B2 CoZr (#221) by r2SCANh => spin magnetic moment of Zr 0.34 μ_B, spin magnetic moment of Co 1.73 μ_B